With DFT-PBE, we obtain for La(Ag)⁰ in LaAgO₂ [P6₃/mmc] (32-atom cell) a mean outward shift of the defect site's first shell of neighbours of 0.123 Å and a largest shift of a host atom of 0.232 Å. With DFT-PBE, we obtain for the (11-20) surface of Cd3Hg2S3Se2 [R3m] (8.6 Å film) a surface energy of 0.22 J/m². With PBE0@PBE, we obtain for matlockite-type SrFBr(100) surface (6.3 Å film) a computed smallest direct gap of 5.514 eV. With DFT-r2SCAN, we obtain for Hf₃ZrNb₄N₈ [P6̄m2] a lattice constant a of 6.092 Å and a lattice constant c of 5.551 Å. With HSE06@PBE, we obtain for ordered AlP₀.₅As₀.₅(112̄0) surface [P3m1] (4.0 Å film) an electron affinity of 3.41 eV. With DFT-PBE, we obtain for L10 NiFe(110) surface (5.2 Å film) (remark: doubtful) a spin polarisation near the Fermi level of -63.98 %. Calculations on RuWO₅ [Amm2] with DFT-PBE yield a density of states within about 0.4 eV of the Fermi level of 0.260 states/eV per atom. With DFT-r2SCAN, we obtain for the (11-20) surface of Cd2Hg2SeTe3 [R3m] (9.3 Å film) an ionization energy of 5.42 eV. With DFT-PBEsol, we obtain for a neutral Sc-on-Ge antisite (next to 4 Ga, 2 Ge, 4 Sc and 2 Zr) in ScZrGa2Ge2 [Amm2] (36-atom cell, from the pure elements) a formation energy of 0.47 eV. Calculations on c-elemental silicon(111) surface (15.8 Å film, hydrogen-capped) with PET-MAD-S 1.6 (machine-learned potential) yield a surface energy relative to the bulk and H2 molecules of 0.206 J/m². With rev-vdW-DF2, we obtain for VCrCl₆ [R3] a formation energy of -1.33 eV per atom. With WC, we obtain for the (110) surface of LiBi [P4/mmm] (4.7 Å film) (remark: doubtful: it includes the strain energy of another functional's geometry) a surface energy of 0.46 J/m². Calculations on CaCdNi₅Zn₅ [P3m1] with DFT-r2SCAN yield a volume of 14.5 Å³ per atom. With DFT-HSE06, we obtain for a sheet of Hf2TiS6 [C2/m] (2 layers) a computed smallest direct gap of 1.470 eV. With DFT-PBE, we obtain for CrNbC₂(112̄0) surface [P6̄m2] (5.8 Å film) (remark: doubtful) a mean distance to the nearest neighbour of 1.973 Å, a distance between the film's outermost nuclei of 4.446 Å and a shortest distance between two atoms of 1.872 Å. With DFT-PBE, we obtain for a sheet of TaWS4 [Cm] (2 layers) a density of states within about 0.2 eV of the Fermi level of 0.295 states/eV per atom. Calculations on Mn₃Ir(0001) surface [P6₃/mmc] (8.1 Å film) with DFT-PBE (remark: doubtful) yield a work function of 4.98 eV. Calculations on Br(Se) (next to 2 Sn and 1 V) in VSnSe₄ [P2/m] (25% Br) with rev-vdW-DF2 (remark: doubtful) yield a spin polarisation near the Fermi level of 31.54 %, a net spin moment of the cell of 0.341 μB and a largest spin moment on one atom of 0.494 μB. With DFT-PBE, we obtain for ordered TiSi₀.₅Ge₀.₅(100) surface [C2/m] (8.9 Å film) a density of states within about 0.2 eV of the Fermi level of 0.725 states/eV per atom. With DFT (LDA), we obtain for PbCdSeTe [R3m] a lowest optical phonon at the zone centre (negative if imaginary) of 64.77 cm⁻¹. With MACE-MPA-0 (machine-learned potential), we obtain for ordered InP₀.₈As₀.₂ [Imm2] a formation energy of -0.24 eV per atom. With PET-OMAD-S+D3(BJ) (machine-learned potential), we obtain for Se(S)⁰ (site 2 of 4) in WMo₃S₄Se₄ [P3m1] (36-atom cell, from the pure elements) a formation energy of 0.65 eV. With MACE-MPA-0 (machine-learned potential), we obtain for SrZn₂Si₂ [Imm2] a bulk modulus of 57 GPa. Calculations on tungsten mononitride(101̄0) surface [P6₃mc] (7.5 Å film) with MACE-MPA-0 (machine-learned potential) yield a surface energy of 1.59 J/m².